amorphous InGaZnO4 (cooled at 270 K/ps), O atom (bonded to 2 Ga and 1 Zn; 1.91 Å from the defect) at an O vacancy (charge +2; the missing O was bonded to 1 In, 1 Ga and 2 Zn; nearest metals In at 2.4 Å, Zn at 2.4 Å, Ga at 2.6 Å, Zn at 3.0 Å and Zn at 3.2 Å); HSE06 on r2SCAN geometries (remark: such values missed their lab check; a learned potential made the glass); ¹⁷O C_Q 4.31 MHz
Pbcn-phase HfO2 with Cd substituting 3.12% of the cations, compensated by O vacancies at 1.56% of O sites, stress-free, Hf31CdO63 SQS supercell, one configuration; DFT-LDA (remark: not checked against measurements); energy relative to the polar o-phase (Pca2_1) 137.3 meV per formula unit
decomposition SiCl2F* → SiClF* + Cl* over Si-terminated PtSi(011), indexed with b < a < c; harmonic transition-state theory on r2SCAN+rVV10//rev-vdW-DF2 (remark: the same calculation in rev-vdW-DF2 missed its lab check on barriers); base-10 logarithm of the forward reaction rate constant in s⁻¹ at 200 °C 8.1; base-10 logarithm of the forward reaction rate constant in s⁻¹ at 300 °C 8.9; base-10 logarithm of the forward reaction rate constant in s⁻¹ at 400 °C 9.5; common logarithm of the rate constant of the back reaction in s⁻¹ per site, at 300 °C and unit coverages 6.1
monoclinic HfO2 in P21/c, interstitial Ti, charge +1, spin 1/2, about Ci symmetry, nucleus: Hf with 7 O at 2.03 to 2.25 Å, 4.95 Å from the atom with the most spin, mean of 2 alike; r2SCAN on HSE06 geometries; local spin population from Voronoi analysis 0.002 electrons
Cl on O's site in amorphous Ga-Zn oxide (Ga:Zn = 1:5), at an O site originally bonded to Zn at 1.90 Å, Zn at 1.95 Å, Zn at 1.99 Å, Zn at 2.06 Å; HSE06 (relaxed in HSE06) (remark: a learned potential made the glass; not checked against measurements; one site in one model); O-vacancy filling reaction energy vs. ½Cl2 (q_empty = 0, q_filled = +1, EF at CBM, favorable below zero) -1.87 eV; O-vacancy filling reaction energy vs. ½Cl2 (q_empty = +2, q_filled = +1, EF at CBM, favorable below zero) -2.51 eV
H2S on p(2×1)-O/Mo(110), 0.5 ML O in threefold hollows, molecular adsorbate, areal density 0.89 nm⁻²; vdW-DF2 (remark: not checked against measurements; at best metastable, as a reacted form is lower in r2SCAN+rVV10); adsorption energy (negative if bound) -0.49 eV
an isolated pair of neutral Mo and La atoms, lowest electronic state found, relative to the separate atoms; scalar-relativistic PBE0 (remark: not checked against measurements); interaction energy at a separation of 1.4 Å 39.40 eV; interaction energy at a separation of 1.5 Å 23.05 eV; interaction energy at a separation of 1.6 Å 12.60 eV; interaction energy at a separation of 1.8 Å 2.063 eV; interaction energy at a separation of 2 Å -1.642 eV; interaction energy at a separation of 2.2 Å -2.468 eV
4H-SiC, V(Si)-mediated B(Si) diffusion, path: the lowest for long-range travel within one plane, charge 0; r²SCAN (remark: not checked against measurements); Em 6.36 eV
OH adsorbed on hydroxylated α-Al2O3(0001), with 15.3 bridging OH per nm², molecular adsorbate, areal density 0.73 nm⁻²; rev-vdW-DF2//r2SCAN+rVV10 (remark: not checked against measurements; at best metastable, as a reacted form is lower in r2SCAN+rVV10); adsorption energy (negative if bound) -0.66 eV
diamond (C), substitutional F (FC), charge -2, spin 1/2, about Cs symmetry, nucleus: C with 4 C at 1.46 to 1.55 Å, 1.46 Å from the atom with the most spin; r2SCAN on HSE06 geometries; local spin population from Voronoi analysis -0.009 electrons
tetragonal (P42/nmc) ZrO2 with Al on 6.25% of the cation sites and V on 6.25% of the cation sites, stress-free, one quasi-random Zr28Al2V2O64 cell; r2SCAN+rVV10 (remark: not checked against measurements; the tetragonal cell is distorted, and is tetragonal only on average); min(apc, bpc, cpc) 5.065 Å; intermediate pseudocubic lattice constant 5.077 Å; longest edge of the pseudocubic cell 5.213 Å
the gas-phase dissociation NiF3⁺ → NiF2 + F⁺; ωB97M-V//ωB97X-D3(BJ) (remark: not checked against measurements; a ground state's spin is unsure); ΔE_diss(0 K) 5.63 eV
Pca2₁ ZrO2 with Sc on 3.12% and Ta on 3.12% of the cation sites, stress-free, Zr30ScTaO64 SQS supercell, one configuration; r2SCAN+rVV10; mass density 6.128 g/cm³; effective frequency of the polar phonons 307 cm-1
hydroxylated MgO(111), with 13.1 bridging OH per nm², after replacing 9.8 OH per nm² by Cl, removal of one surface atom as MgCl2(g), 0.92 nm² cell; rev-vdW-DF2//r2SCAN+rVV10 (remark: not checked against measurements; a rebuilt layer, which a real surface needn't reach; an upper bound; this coverage is unstable against its neighbours, or a lower structure was missed); ΔE_removal at the most favorable site found, with any ligands drawn from the surface 2.10 eV
scandium-doped Hf0.5Zr0.5O2, antipolar orthorhombic phase (Pbca), 6.25% of cation sites doped, 1.56% of oxygen sites vacant as compensation, +2% biaxial strain relative to the polar phase's (111) plane, lowest-energy orientation for this phase, one Hf15Zr15Sc2O63 SQS cell; DFT-LDA (remark: not checked against measurements); min(apc, bpc, cpc) 5.016 Å; intermediate pseudocubic lattice constant 5.071 Å; longest edge of the pseudocubic cell 5.220 Å
In-Ga-Zn oxide (amorphous, 4:2:3 metal atomic ratio), O atom (bonded to 3 In and 1 Zn; 3.33 Å from the defect) at interstitial H (charge -1; as a hydroxyl; nearest metals Ga at 2.4 Å, Zn at 2.6 Å, Zn at 2.8 Å, In at 2.9 Å and Ga at 3.0 Å); HSE06 on r2SCAN geometries (remark: such values missed their lab check; a learned potential made the glass; metals trap two of the electrons, and in HSE06 such forms are almost never as stable as charge +1); ¹⁷O C_Q -2.03 MHz
Ru (0001), bare, reaction Ta(NtBu)(NMe2)3 → C10H26N4Ta* + H* (by C-H scission; Ta(NtBu)(NMe2)3 = (tert-butylimido)tris(dimethylamido)tantalum), 1.01 nm² of surface per supercell; r2SCAN+rVV10 (remark: this method missed its lab check on barriers; crowded by its periodic images); ETS − EIS, with the adsorbed state as initial state (IS) 0.43 eV; energy of the transition state with respect to the separated reactants -3.59 eV
monoclinic Hf0.5Zr0.5O2, space group P21/c, doped with lanthanum (6.25% of cation sites) and containing 1.56% compensating oxygen vacancies, 0% biaxial strain relative to the polar phase's (111) plane, lowest-energy orientation for this phase, one Hf15Zr15La2O63 SQS cell; r²SCAN (remark: not checked against measurements); average low-frequency dielectric constant at constant strain 21.1; clamped out-of-plane static dielectric constant, long axis tilted ~55° and 2-fold axis ~55° from the film normal, the normal lying within the obtuse angle 22.9; ⟨ε∞⟩ 4.87; smallest principal component of the clamped static dielectric tensor 18.7; intermediate principal clamped static permittivity ε^S 21.1; highest principal static relative permittivity at constant strain 23.5
2×1-reconstructed Si(100) slab with both atoms of every dimer singly Cl-terminated, C atom (in C2H5; bonded to 3 H and C) of reacted AlEt3 (split into C4H10AlCl (with Cl from the slab, with no bond to the surface) and C2H5 (on Si)), adsorption density 0.85 nm⁻²; HSE06 ΔSCF on r2SCAN+rVV10 geometries (remark: its lab check passed, but had no case like this; other products may be lower); C 1s core-level binding energy (CLBE, from the surface's pre-adsorption vacuum level, aligned to one measured peak) 289.53 eV
Al7BN8 in Cm, interstitial As atom (As(i)), chemically ordered alloy; r2SCAN with HSE06 band edges (remark: a lower state may be missing; a charge may not be stable; a further charge may be stable; the carriers may be the host's own); minimum stable charge state -3 e
the gas-phase ligand exchange SiH3N(CH3)2 + BH3 → SiH4 + BH2N(CH3)2; r2SCAN-D4 on a saddle from the learned potential OrbMol-v2 (remark: not checked against measurements; DFT didn't confirm this saddle); saddle-point electronic energy on the singlet PES relative to the reactant asymptote -80.4 kJ/mol
N/HfSi(210) (atomic adlayer, Si-terminated substrate, b < c < a), slab area 1.07 × 10⁻¹⁴ cm² per cell; r2SCAN+rVV10//rev-vdW-DF2 (remark: not checked against measurements); mean formation energy per adsorbate at 0.9 per nm², against N2(g) -1.43 eV; mean formation energy per adsorbate at 3.7 per nm², against N2(g) -1.39 eV; mean formation energy per adsorbate at 5.6 per nm², against N2(g) -1.39 eV; mean formation energy per adsorbate at 7.5 per nm², against N2(g) -1.39 eV
amorphous SiO2 with 4.1 OH/nm², reaction O-H* + MoCp2H2 → O-MoH2(C5H5)* + CpH (MoCp2H2 = bis(cyclopentadienyl)dihydridomolybdenum), 1.45 nm² supercell, gas pressure 10 Pa; transition-state theory on optB88-vdW//r2SCAN+rVV10 (remark: r2SCAN+rVV10 missed its lab check on sticking probabilities; one patch of a glass that a learned potential made; the adsorbed and transition states count from slightly different forms of the surface; the reference surface relaxed to a lower form; the slab has a lower form; with estimated vibrations); log10(k/s⁻¹) from the adsorbed state at 250 °C 3.8
In-Ga-Zn oxide (amorphous, 1:1:2 metal atomic ratio), Zn atom (neighbours O at 1.82, 1.91 and 2.13 Å; nearest metal Ga at 2.73 Å; 1.85 Å from the defect) at an O vacancy (charge +1; the missing O was bonded to 1 In and 3 Zn; nearest metals Zn at 1.9 Å, In at 1.9 Å, Zn at 2.3 Å, Zn at 2.5 Å and Zn at 3.5 Å); r²SCAN (remark: a learned potential made the glass; this form is never the stable one in HSE06); s-orbital spin population in the atom's PAW sphere 0.015 electrons; on-site p spin magnetisation within the PAW radius 0.035 electrons; spin-up minus spin-down d occupation in the atom's PAW sphere 0.027 electrons